{"formula": "HfSiO4 on Si(001)", "case": "Si atom (bonded to 1 O at 1.61 Å and 2 Si at 2.27 to 2.29 Å; 0.0 Å from the defect's centre; 1.0 Å into the Si from the interface) at a Si dangling bond (backed by two Si and one O) (charge +1; 1.0 Å into the Si from the interface) in a stack", "xc": "HSE", "remark": "one small model of the interface", "IAO partial charge on Si in the ground state [e]": 0.82}
{"formula": "superlattice of alternating (100) layers of anatase TiO₂ and HfO₂", "case": "2 and 1 cation planes in turn, stress-free, space group Imma, the ideal anatase cell's axes", "xc": "GGA-PBEsol", "remark": "not checked against measurements; functionals give different space groups", "lattice parameter a [Å]": 3.837, "lattice constant b [Å]": 3.869, "c lattice parameter [Å]": 9.883, "V/f.u. [Å3]": 36.68}